Calculated properties

DFT (PBEsol) run on In2CoNiBi2 (space group R3m), +1.5% uniaxial strain parallel to [0001] finished: average transverse strain = -0.576 %
rev-vdW-DF2 run on ordered MoSTe0.5Se0.5 (space group P3m1), +0.5% uniaxial strain parallel to [11-20] finished: average transverse strain = -0.101 %
DFT (PBE) run on delafossite PdCoO2, +1.2% uniaxial strain parallel to [11-20] finished: average transverse strain = -0.304 %
DFT (PBE) run on ordered Ga0.5Al0.5As0.5Sb0.5 (space group P3m1), -0.5% uniaxial strain parallel to [1-100] finished: average transverse strain = 0.151 %
DFT (PBE) run on CuPt-type In0.5Al0.5P, +2.25% uniaxial strain parallel to [11-20] finished: average transverse strain = -0.581 %
DFT (PBEsol) run on Sr2TiSnO6 (space group I4/m), +1.6% uniaxial strain parallel to [001] finished: average transverse strain = -0.473 %
DFT (r2SCAN) run on W2MoO9 (space group P-3m1), +1.5% uniaxial strain along [0001] finished: average transverse strain = -0.547 %
DFT (LDA) run on ordered AlP0.5As0.5 (space group P3m1), +2% uniaxial strain parallel to [0001] finished: average transverse strain = -0.412 %
DFT (r2SCAN) run on AlZr2NbO8 (space group I-4), -1% uniaxial strain parallel to [001] finished: average transverse strain = 0.194 %
DFT (PBE) run on Ga5AlP6 (space group P3m1), -0.5% uniaxial strain parallel to [1-100] finished: average transverse strain = 0.104 %
DFT (r2SCAN) run on In2Ga2P3As (space group R3m), -1.5% uniaxial strain along [0001] finished: average transverse strain = 0.336 %
DFT (PBE) run on ordered In0.5Al0.5N (space group P3m1), +1.5% uniaxial strain parallel to [0001] finished: average transverse strain = -0.367 %
DFT (PBEsol) run on Mg6N2PSb (space group P4/mmm), -3.6% uniaxial strain parallel to [110] finished: average transverse strain = 0.699 %
DFT (PBE) run on MgZnO2 (space group P3m1), -3% uniaxial strain along [0001] finished: average transverse strain = 0.955 %
rev-vdW-DF2 run on GeGa4Te7 (space group P-3m1), -1% uniaxial strain parallel to [1-100] finished: average transverse strain = 0.502 %
DFT (PBE) run on Ca2PI (space group R-3m), +1.2% uniaxial strain along [11-20] finished: average transverse strain = -0.281 %
PBE+D3(BJ) run on Ti5AlI2 (space group I4/mmm), -3% uniaxial strain parallel to [001] finished: average transverse strain = 0.504 %
rev-vdW-DF2 run on Ti2ZrS3Se3 (space group P3m1), +4.5% uniaxial strain parallel to [1-100] finished: average transverse strain = -0.931 %
DFT (PBEsol) run on ordered Hf0.4Zr0.6N (space group R-3m), -1.2% uniaxial strain parallel to [1-100] finished: average transverse strain = 0.358 %
DFT (PBEsol) run on In4AlGaAs4Sb2 (space group P3m1), -2.4% uniaxial strain parallel to [1-100] finished: average transverse strain = 0.699 %
DFT (PBE) run on InGaO3 (space group R-3), -1.6% uniaxial strain parallel to [1-100] (remark: doubtful) finished: average transverse strain = 0.582 %
DFT (r2SCAN) run on LaBiAl2O6 (space group I-42m), -1.5% uniaxial strain parallel to [001] finished: average transverse strain = 0.482 %
DFT (PBEsol) run on ZrGeO4 (space group I41/a), +1.5% uniaxial strain along [001] finished: average transverse strain = -0.341 %
DFT (PBEsol) run on CaHfAg2Sn4 (space group P4/mmm), -1.5% uniaxial strain parallel to [110] finished: average transverse strain = 0.410 %
DFT (PBE) run on Mn6IrPd (space group P-6m2), +1.6% uniaxial strain parallel to [0001] finished: average transverse strain = -0.406 %
DFT (PBE) run on ordered Sn0.5Ge0.5 (space group I-4m2), +2.4% uniaxial strain parallel to [110] finished: average transverse strain = -0.573 %
DFT (LDA) run on TiNbAlC (space group P-3m1), -1.2% uniaxial strain parallel to [1-100] finished: average transverse strain = 0.265 %
DFT (r2SCAN) run on InGa2AlSb4 (space group R3m), -1.5% uniaxial strain along [0001] finished: average transverse strain = 0.318 %
DFT (r2SCAN) run on ordered Hg0.5Zn0.5S (space group P63mc), +1.5% uniaxial strain parallel to [1-100] finished: average transverse strain = -0.492 %
PBE+D3(BJ) run on ordered GaTe0.25Se0.25S0.5 (space group P3m1), +2% uniaxial strain parallel to [1-100] finished: average transverse strain = -0.480 %
DFT (PBEsol) run on ordered HgS0.5Se0.5 (space group P-4m2), +0.5% uniaxial strain parallel to [001] finished: average transverse strain = -0.215 %
DFT (PBE) run on ordered Hg0.5Zn0.5Te (space group P-4m2), -1.5% uniaxial strain parallel to [001] finished: average transverse strain = 0.571 %